First-principles data

Within DFT (r2SCAN), hexagonal TiTaGeC (space group P-6m2, #187) is found to have a bulk modulus of 191 GPa.